Simulation summary

MgCuAgTiS4 (I-4, #82); HSE; energy of formation -0.99 eV/atom
Pb3CdSSe3 (Imm2, #44), free-standing 2D crystal, layer number N = 1; r²SCAN+rVV10 (remark: doubtful); ionization energy 4.73 eV